Computed values

the gas-phase dissociative electron attachment e⁻ + Se(NH2)(NEtMe) → Se(NEtMe) + NH2⁻ was studied in CCSD(T)//ωB97X-D3(BJ) (remark: not checked against measurements), where its thermochemical threshold at 0 K equals 1.51 eV.
Within hybrid DFT (HSE06), substitutional B on the Hf site (B_Hf) in ordered Hf₀.₅Zr₀.₅O₂ in P2₁ (alloy with an ordered atomic arrangement) (remark: a charge may not be stable; the host's gap may be too narrow; not checked against measurements) is found to have an ε(+2/+1) − E_v of 0.84 eV and an E_c − ε(+2/+1) of 4.91 eV.
Within HSE06 on r2SCAN geometries, a Zn atom (bonded to 4 O; 3.60 Å from the defect) at interstitial H (charge -1; as H on metal; nearest metals Zn at 1.6 Å, Zn at 1.8 Å, In at 2.7 Å, Zn at 3.2 Å and Zn at 3.6 Å) in amorphous InGaZnO₄ quenched at 270 K/ps (remark: such values missed their lab check; a learned potential made the glass; the structure isn't a minimum in HSE06; usually not the lowest form at this charge) is found to have a nuclear quadrupole coupling constant C_Q of ⁶⁷Zn of -16.3 MHz.
An N atom (bonded to 2 C; one of 2 alike) of gaseous 1,4-di-tert-butyl-1,4-diazabutadiene (tBu-dad) (isolated gas-phase molecule) was studied in r2SCAN ΔSCF on r2SCAN+rVV10 geometries, where its nitrogen 1s ionisation energy referred to the vacuum level and calibrated against one measured line equals 403.85 eV, its N 1s binding energy shift relative to N bonded to 3 H in gas-phase NH₃ equals -1.67 eV, its N 1s BE shift, initial-state part (reference: N bonded to 3 H in gas-phase NH₃) equals 0.49 eV and its screening contribution to the N 1s binding energy shift with respect to N bound to 3 H atoms in gaseous NH₃ equals -2.16 eV.
Within ωB97M-V//ωB97X-D3(BJ), the gas-phase dissociation PtMe → Pt + CH3 (remark: not checked against measurements; a ground state's spin is unsure) is found to have a ΔE_diss(0 K) of 2.94 eV.
Within HSE06 + Boltzmann transport with a constant relaxation time, YCu₄In in F4̄3m (DFT-r2SCAN optimised crystal structure) (remark: the same calculation in r2SCAN missed its lab check on Hall coefficients for a constant mean free path; its Fermi surface is small, so slight doping could change this greatly) is found to have an ordinary R_H at 295 K (low-field limit, negative if electron-like) of -1340 ×10⁻¹⁰ m³/C.
Within harmonic transition-state theory on r2SCAN+rVV10//rev-vdW-DF2, the reaction SiF2I* → SiF2* + I* on Si-terminated C54-TiSi2(111) (remark: the same calculation in rev-vdW-DF2 missed its lab check on barriers) is found to have a log10 k_fwd (s⁻¹) at 200 °C of 11.4, a log10 k_fwd (s⁻¹) at 300 °C of 11.6, a log10 k_fwd (s⁻¹) at 400 °C of 11.7 and a log10 of the reverse rate coefficient in s⁻¹ per surface site at 300 °C, for unit coverages of the reacting species of 10.4.
the aqueous oxidation of the Si-Ge bond of SiH2(GeH3)-GeH3 (a cluster model of SiGe) by H2O2 with NH3 (3 further explicit waters, etchant at 1 mol/L, its parts already together, multistep oxidation) was studied in ωB97M-V/SMD//B3LYP-D4 (remark: this method missed its lab check), where its relative electronic energy of the pre-reactive complex (separated reactants set to zero) equals -28.5 kJ/mol, its electronic energy of transition state 1 (silicon–oxygen bond formation) referenced to the infinitely separated reactants equals -3.0 kJ/mol, its E_elec rel. to isolated reactants (INT, adduct) equals -11.1 kJ/mol, its electronic energy of the second transition state relative to the separated reactants (Ge-O forms, Si-Ge breaks, O-O breaks and 2 H transfers) equals 24.2 kJ/mol and its electronic energy of the product complex relative to the isolated reactants equals -449.9 kJ/mol.
Within HSE06 on r2SCAN geometries, an In atom (bonded to 6 O; 3.91 Å from the defect) at interstitial H (charge +1; as a hydroxyl; nearest metals Zn at 2.6 Å, Zn at 2.6 Å, In at 2.6 Å, Zn at 2.8 Å and Zn at 2.8 Å) in non-crystalline In–Ga–Zn oxide with [In]:[Ga]:[Zn] = 5:1:6 (remark: such values missed their lab check, which had only other elements; a learned potential made the glass; includes a lasting rearrangement of the glass) is found to have a quadrupole coupling constant C_Q of ¹¹⁵In of -224 MHz.
Within DFT (r2SCAN), Ti on La's site in hexagonal La2O3 in P-3m1 is found to have a distance between Ti and its nearest neighbor O in the -4 charge state of 1.97 Å, a titanium displacement from the lattice site in the -4 charge state of 0.47 Å, a distance between Ti and its nearest neighbor O in the -5 charge state of 1.98 Å and a titanium displacement from the lattice site in the -5 charge state of 0.48 Å.
Within DFT (r2SCAN), substitutional H on the O site (H_O) in PZT 50/50 in R3m (site 9b, coordination 1 Ti + 1 Zr, d_avg = 2.05 Å) is found to have a distance between H and its nearest neighbor Ti in the +1 charge state of 2.11 Å, a hydrogen displacement from the lattice site in the +1 charge state of 0.11 Å, a distance between H and its nearest neighbor Ti in the 0 charge state of 2.00 Å, a hydrogen displacement from the lattice site in the 0 charge state of 0.10 Å, a distance between H and its nearest neighbor Ti in the -1 charge state of 2.04 Å and a hydrogen displacement from the lattice site in the -1 charge state of 0.67 Å.
An O atom (bonded to 1 In and 2 Ga; to 2 In and 2 Ga without the defect; 3.39 Å from the defect) at interstitial H (charge +1; as a hydroxyl; nearest metals In at 2.7 Å, In at 2.7 Å, In at 2.7 Å, Ga at 3.0 Å and In at 3.3 Å) in amorphous indium-gallium oxide (1:1 In:Ga) was studied in DFT (r2SCAN) (remark: not checked against measurements; a learned potential made the glass; without the cell's charged background, about 0.2 eV higher per unit of positive charge; with the core hole its sign may differ), where its ΔE_B(O 1s, initial state) with respect to the pristine-film O average equals 0.37 eV and its initial-state O 1s core-level shift (CLS) from the same atom's binding energy in the pristine structure equals 0.34 eV.
C migration by the interstitial mechanism in RuSi in Pm-3m (under 1 bar each of CH4 and H2, as if the solution stayed dilute and no compound formed) was studied in RPBE + harmonic transition-state theory on rescaled r2SCAN geometries and vibrations (remark: not checked against measurements), where its base-10 logarithm of the permeability in atoms per meter per second at 100 °C equals -49.8, its base-10 logarithm of the permeability in atoms per meter per second at 400 °C equals -15.1 and its base-10 logarithm of the permeability in atoms per meter per second at 800 °C equals 1.2.
Within transition-state theory with Eckart tunneling on ωB97M-V//ωB97X-D3(BJ), the gas-phase formation of Mo(CH₃O)F₅ and HF from MoF₆ and CH₃OH by protonolysis (remark: this method missed its lab check on rates) is found to have a log10 per-collision reaction probability (HPL, 100 °C) of -11.1, a log10 per-collision reaction probability (HPL, 200 °C) of -9.8, a log10 per-collision reaction probability (HPL, 300 °C) of -8.9 and a log10 per-collision reaction probability (HPL, 400 °C) of -8.3.
Within rev-vdW-DF2, the reaction Cu(dmap)2* → Cu(CH3N(CH3)CH2C(CH3)O)(dmap)* + H* on Cu(111) (dmap: 1-dimethylamino-2-propoxide) (remark: this method puts whole depositions too far uphill) is found to have a surface reaction energy ΔE, each adsorbate in its own cell of 0.14 eV.
the gas-phase ion-pair formation e⁻ + S2 → S⁺ + S⁻ + e⁻ (parent molecule: disulfur) was studied in r2SCAN-D4//ωB97X-D3(BJ) (remark: not checked against measurements), where its thermochemical threshold at 0 K equals 13.00 eV.
Within r2SCAN+rVV10//rev-vdW-DF2, AlF₂I/RhAl(110) with mixed Al/Rh termination (remark: the same calculation in rev-vdW-DF2 missed its lab check on binding energies; a pose with a barely broken bond is lower; some starts fell apart, so it may be short-lived) is found to have a ΔG_ads (harmonic approximation, 200 °C, 10 Pa) of -0.92 eV, a ΔG_ads (harmonic approximation, 300 °C, 10 Pa) of -0.64 eV and a ΔG_ads (harmonic approximation, 400 °C, 10 Pa) of -0.37 eV.
Mo(OH)Cl₄* → MoOCl₄* + H* on the Mo/N-terminated β-Mo₂N(001) surface was studied in r2SCAN+rVV10//rev-vdW-DF2 (remark: this method puts whole depositions too far uphill; may include the slab's own magnetism), where its surface reaction energy ΔE, each adsorbate in its own cell equals -0.16 eV.
Within PBE0-D3(BJ)//ωB97X-D3(BJ), the gas-phase ion-pair formation e⁻ + RhCp(NMe3) → Rh(NMe3)⁺ + Cp⁻ + e⁻ (remark: not checked against measurements; a ground state's spin is unsure) is found to have a thermochemical threshold at 0 K of 7.29 eV.
Mo(C6H6)2 adsorbed on a full inhibitor layer of acetic acid (bound by AcOH → C2H3O* + O* + ½ H2; 3.9 per nm²) on bare Mo(110) slab (lateral cell area 1.54 nm², under 10 Pa of gas) was studied in transition-state theory on optB88-vdW//r2SCAN+rVV10 (remark: not checked against measurements; a structure isn't fully relaxed; with estimated vibrations), where its log10 θ_eq of the intact molecule at 250 °C, neglecting reactions equals -0.7.
Within PBE0-D3(BJ), the gas-phase reaction Ti(NH2)2(NMe2)2 → Ti(NH2)2(NMe2) + NMe2 (remark: not checked against measurements) is found to have a BDE_298 of 303.0 kJ/mol and an entropy change of the reaction at 298 K and 1 bar of 193 J/(mol K).
Within RPBE, W ad-cluster of 5 atoms on Ta(110) (most favorable adsorption geometry found, cluster unreacted with the surface) (remark: the same calculation in r2SCAN+rVV10 missed its lab check) is found to have an E_b/n relative to isolated adatoms (positive = attractive) of 0.55 eV, an energy to remove one atom from the cluster as an isolated adatom of 0.55 eV, an energy per atom relative to the bulk metal of 1.02 eV, an E_bind per atom, free-atom reference (positive = stable) of 6.63 eV and an energy required to break up into separate 3- and 2-atom clusters on the surface of 1.14 eV.
non-polar orthorhombic (Pbcn) HfO2 with uncompensated vacancies on 4.69% of the O sites (fully relaxed Hf₃₂O₆₁ supercell) was studied in HSE06 on r2SCAN+rVV10 geometries (remark: not checked against measurements), where its calculated energy band gap (counting any defect levels) equals 1.88 eV.
Within transition-state theory with Eckart tunneling on ωB97M-V//ωB97X-D3(BJ), the oxidative addition RhH(CO)₃(g) + H₂(g) → RhH₃(CO)₃(g) (remark: this method missed its lab check on rates; a lower saddle may exist; overstated, as the saddle lies below the reactants; may be far slower at low pressure) is found to have a log₁₀ of the rate coefficient in cm³ molecule⁻¹ s⁻¹ at 100 °C in the high-pressure limit of -12.7, a log₁₀ of the rate coefficient in cm³ molecule⁻¹ s⁻¹ at 200 °C in the high-pressure limit of -12.6, a log₁₀ of the rate coefficient in cm³ molecule⁻¹ s⁻¹ at 300 °C in the high-pressure limit of -12.5 and a log₁₀ of the rate coefficient in cm³ molecule⁻¹ s⁻¹ at 400 °C in the high-pressure limit of -12.4.
Within DFT (r2SCAN), the Σ93 (825)[11-2] symmetric tilt grain boundary in fcc Al (remark: this method missed its lab check) is found to have an excess energy of the grain boundary per unit area of 0.63 J/m² and an excess volume per unit interface area of 0.41 Å.
Within DFT (r2SCAN), a Ga atom (bonded to 4 O; 3.87 Å from the defect) at an O vacancy holding one H (charge +1; as H on metal; the missing O was bonded to 3 Ga; nearest metals Ga at 1.7 Å, Ga at 1.8 Å, Ga at 2.2 Å, Ga at 3.5 Å and Ga at 3.5 Å) in amorphous Ga-Zn oxide (Ga:Zn = 5:1) (remark: not checked against measurements; a learned potential made the glass; without the cell's charged background, about 0.2 eV higher per unit of positive charge; with the core hole its sign may differ) is found to have a ΔE_B(Ga 1s, initial state) with respect to the pristine-film Ga average of 0.60 eV and an initial-state Ga 1s core-level shift (CLS) from the same atom's binding energy in the pristine structure of 0.45 eV.
the reaction CO2* → CO* + O* on Ru(10-15) precovered with 8.9 O per nm² (1.35 nm² cell) was studied in harmonic transition-state theory on RPBE//rev-vdW-DF2 (remark: the barrier may be too high, as the path starts above the reactants' lowest state; the layer rearranges into a higher form than its reference, and a lower one may exist; the search may have missed a lower arrangement of the layer), where its log10 of the reactive uptake coefficient at 300 °C, excluding site blocking by the layer equals -16.2.
Within HSE06 on r2SCAN geometries, the Si PKA in silicon in Fd3̄m (144-atom simulation box at 0 K, one trajectory at recoil energy 20.6 eV, 4 bonded Si neighbours, knock-on along [1 0.28 0.54] at 26° to the direction towards one of them, Si atom 2.1 Å forward along the recoil axis and 1.0 Å off it) (remark: not checked against measurements) is found to have a trajectory's peak potential energy above that of the defect-free crystal of 18.32 eV.
a layer of P adatoms on Si-terminated IrSi (011) (axes b < a < c) (1.57 nm² of surface per periodic cell) was studied in RPBE//rev-vdW-DF2 (remark: not checked against measurements; the surface itself rearranges; lies above a mixture of thinner and denser layers in rev-vdW-DF2), where its average formation energy per adsorbate at a coverage of 11.4 nm⁻², relative to gas-phase PH₃ and H₂ equals -0.40 eV.
Within RPBE//rev-vdW-DF2, the reaction BC* → B* + C* on Al/Ir-terminated IrAl(110) (remark: not checked against measurements) is found to have a surface reaction energy ΔE, each adsorbate in its own cell of 0.27 eV.
Within r2SCAN ΔSCF on r2SCAN+rVV10 geometries, an N atom (bonded to H and 2 C; donating an H bond to O) of intact adsorbed pyrrole on hydroxylated monoclinic HfO2(-111), with 2.3 terminal OH and 2.3 bridging OH per nm² (coverage 0.76 per nm²) (remark: not checked against measurements) is found to have a core-level N 1s binding-energy shift (relative to N bonded to H and 2 C in gaseous pyrrole) of -1.05 eV, an initial-state part of the N 1s shift (relative to N bonded to H and 2 C in gaseous pyrrole) of 0.44 eV and a final-state (screening) part of the N 1s shift (relative to N bonded to H and 2 C in gaseous pyrrole) of -1.49 eV.
Within RPBE//rev-vdW-DF2, cleavage of chlorine from surface-bound SiCl₂OH, with SiClOH and Cl both staying adsorbed, on tetragonal WSi₂(112) terminated by silicon (remark: the saddle is mainly another motion than the bond's breaking) is found to have an activation energy from the adsorbed reactant of 0.27 eV.